DFT results

| formula | symmetry | system | theory | remark | result |
|---|---|---|---|---|---|
| Ta4Rh4Ga2BiSb | I-4 | - | r²SCAN | without LO-TO splitting | ω$_{max}$(Γ) 240 1/cm |
| Ba$_2$H$_3$Br | P$\bar{3}$m1 | - | PBEsol | - | computed bandgap energy 1.9 eV |
| Mg4PdTl | I422 | - | PBEsol | - | V/N 21 A^3/atom |
| clausthalite (PbSe) | - | +1% biaxial strain in the (110) plane | rVV10 | - | strain energy 1.694 meV per atom; mean biaxial stress (tension positive) 0.880 GPa |
| BiSeI | C2/m | - | r2SCAN+D3(BJ) | - | mean bond length between the Se site and its 3 nearest neighbours 2.808 angstrom |
| MgSc$_2$Hf | P4/mmm | - | PBEsol | - | density of electronic states g(E) within roughly 0.2 eV on either side of the Fermi level 1.093 states/eV per atom; mean carrier speed at the Fermi energy 2.187 10⁵ m/s; arithmetic mean of the Voigt and Reuss shear moduli 36.07 GPa; aggregate Young's modulus Y (VRH) 90.58 GPa; elastic stiffness coefficient c$_{11}$ 117.8 GPa; elastic stiffness coefficient c$_{12}$ 22.78 GPa |
| FeIr$_3$ | P4/mmm | +3.6% biaxial strain in the (110) plane | PET-OMat-S (machine-learned potential) | - | V/N 15 A^3/atom |
| Zr$_3$N$_2$ | R$\bar{3}$m | - | PBEsol | - | density of electronic states g(E) within roughly 0.2 eV on either side of the Fermi level 0.553 states/eV per atom |